{"formula": "NiMnSrAs2", "sg": "I-4m2", "xc": "DFT-r2SCAN", "density of states N(E) averaged over approximately EF ± 0.2 eV [states/eV per atom]": 0.453, "spin polarisation of the electronic states near the Fermi level [%]": 59.88, "highest spin magnetic moment among all atomic sites [μ_B]": 3.472}